Calculated properties

## scandium diboride (C2/m), on the lattice of ScC2
DFT-HSE06 results
theoretical energy band gap: 0.00 eV
experimental value: unstrained ScB2 (phase not stated): band gap 0 eV (metallic, no gap)

## SnNi6Sr2 (C2/m)
DFT-HSE06 results
theoretical energy band gap: 0.00 eV

## SbGaO2S (P4mm)
RS-DDH results
theoretical energy band gap: 1.62 eV

## Co2Fe13 (C2/m)
SOGGA11 results
theoretical energy band gap: 0.00 eV